{"compound": "CaLaCrVO6", "space_group": "Pc", "method": "r2SCAN+U", "mean atomic volume [Å^3/atom]": 11.3}